We ran DFT (PBE) on CaMgZr2P4 (No. 123) and found that its atomic volume is 19.7 Å³ per atom.